DFT results

According to r2SCAN and r2SCAN+rVV10, MgHg2CdS4 (space group I-42m) has a static k value of 13.2.
At the r2SCAN level, Ca2Nb2O7 (calcium niobium oxide) (space group #4) (remark: signs depend on the cell's orientation) shows an ionic Pockels tensor component r22^ion of 16.7 pm/V, an ionic Pockels tensor component r32^ion of 5.37 pm/V, an ionic Pockels tensor component r61^ion of 4.87 pm/V, an ionic Pockels tensor component r12^ion of 3.50 pm/V, an ionic Pockels tensor component r43^ion of 1.68 pm/V and an ionic Pockels tensor component r41^ion of 0.32 pm/V.
At the r2SCAN level, SrRhGa4 intermetallic (space group #51) shows a superconducting gap Δ of 0.067 meV, a London penetration length of 59 nm, a coherence length of 1500 nm, a Sommerfeld constant γ including the electron-phonon factor (1 + λ) of 5.3 mJ/(K² mol of formula units), a spin-summed density of states at the Fermi energy of 0.26 per eV per atom and a plasma frequency of 4.0 eV.
At the r2SCAN+rVV10 level, SnHgCu2TeSe3 (space group #8) shows an average phonon frequency of the Cu atoms of 119 cm⁻¹, an average phonon frequency of the Hg atoms of 59 cm⁻¹, an average phonon frequency of the Sn atoms of 133 cm⁻¹, an average phonon frequency of the Te atoms of 118 cm⁻¹ and an average phonon frequency of the Se atoms of 150 cm⁻¹.